r2SCAN+rVV10 predicts that BuSH adsorbed on α-cristobalite SiO2(101) with 2.4 OSiMe3 and 2.4 OH per nm² (molecularly adsorbed at 0.61 per nm²) (remark: distant slab atoms move, so it may depend on the cell's size; one of several forms of this termination) has an adsorbate net charge from Bader analysis of 0.04 e and a change in vacuum level on adsorption of -0.20 eV.
rev-vdW-DF2 gives MoO2F adsorbed on Mo(110) precovered with 10.7 O per nm² (1.12 nm² cell) (remark: the layer rearranges into a higher form than its reference, and a lower one may exist; the layer has a lower arrangement that the search missed) a q_ads (Bader) of -1.15 e, a change in work function due to adsorption of 0.23 eV and a highest harmonic wavenumber of the adsorbate of 681 cm-1.
rev-vdW-DF2 predicts that RuCl(CO)₃* on Ru(0001) has a q_ads (Bader) of -1.14 e, a ΔΦ (after minus before adsorption) at one adsorbate per 1.02 nm² of 0.52 eV and a highest harmonic wavenumber of the adsorbate of 1799 cm-1.
rev-vdW-DF2 gives CCO on the (111) surface of iridium precovered with 3.9 CO species per nm² (cell cross-section 1.03 nm^2) a q_ads (Bader) of -0.30 e, a change in work function due to adsorption of -0.06 eV and a highest harmonic wavenumber of the adsorbate of 2081 cm-1.